Simulation summary

According to r2SCAN meta-GGA, Ta2NbMo3 in C2/m has an average distance between Ta and its 14 nearest neighbours of 2.985 Å.
At the r2SCAN meta-GGA level, TaMoRu₂Si₂ in Pmm2 (superlattice with 1/1 periodicity) shows an average distance between Ta and its 14 nearest neighbours of 2.816 Å.
According to r2SCAN meta-GGA, TaVPd in P2₁/m (superlattice with 2/2 periodicity) has an average distance between Ta and its 14 nearest neighbours of 2.928 Å and an average distance between V and its 14 nearest neighbours of 2.871 Å.